| Crystal | Space group | Case | Functional | Remark | Site energy (0.9 Å from the fault's middle towards the anion face, in cubic stacking) [eV] | Site energy (1.6 Å from the fault's middle towards the cation face, in hexagonal stacking) [eV] | Site energy (3.5 Å from the fault's middle towards the anion face, in cubic stacking) [eV] | Site energy (4.1 Å from the fault's middle towards the cation face, in hexagonal stacking) [eV] | Site energy (14.2 Å from the fault's middle towards the cation face, in hexagonal stacking) [eV] |
|---|---|---|---|---|---|---|---|---|---|
| silicon carbide | P6_3mc | V on Si's site at the single Shockley stacking fault (3,1) on (0001), 4H structure, Zhdanov symbol written toward the silicon face, +1 charge state, energy zero at its cubic site in the bulk on the lower-energy side of the polar stacking fault | r²SCAN (VASP) | not checked against measurements; uncertain by about 0.005 eV from the potential step across the fault | 0.041 | 0.058 | 0.005 | 0.029 | 0.024 |